Simulation summary

Crystal & Case & Method & Remark & Result \\
\hline
Ti in place of one Ru atom 0.8 Å below the stepped Ru(10-15) surface & - & BEEF-vdW on rescaled rev-vdW-DF2 geometries & the same calculation in rev-vdW-DF2 missed its lab check on pure metals & reaction energy ΔE for host + Ti(s) → Ti-substituted host + Ru(s) -1.55 eV; segregation energy ΔE$_{seg}$ referenced to a like site 3.9 Å beneath the surface (negative values favour this site) -0.34 eV \\
substitutional P at the Si site 3.3 Å below the Ni/Si-terminated NiSi(010) surface & lattice parameters b < a < c & BEEF-vdW on rescaled rev-vdW-DF2 geometries & the same calculation in rev-vdW-DF2 missed its lab check on pure metals & substitution energy of P for Si (P referenced to gas-phase PH$_{3}$ minus 3/2 H$_{2}$, Si to solid Si) 0.01 eV; segregation energy ΔE$_{seg}$ referenced to a like site 5.0 Å beneath the surface (negative values favour this site) 0.03 eV \\
Si-terminated hexagonal MoSi$_{2}$(10$\bar{1}$1) with one Mo atom 1.2 Å below the surface replaced by Ti & - & rev-vdW-DF2 & this method missed its lab check on pure metals & reaction energy ΔE for host + Ti(s) → Ti-substituted host + Mo(s) -0.26 eV; segregation energy ΔE$_{seg}$ referenced to a like site 4.6 Å beneath the surface (negative values favour this site) 0.09 eV \\
one copper atom replacing a host atom in the outermost atomic plane of the stepped (211) face of rhodium & - & r2SCAN+rVV10 on rescaled rev-vdW-DF2 geometries & the same calculation in rev-vdW-DF2 missed its lab check on pure metals; the slab may have a lower magnetic state & reaction energy ΔE for host + Cu(s) → Cu-substituted host + Rh(s) -0.35 eV; segregation energy ΔE$_{seg}$ referenced to a like site 4.5 Å beneath the surface (negative values favour this site) -0.75 eV \\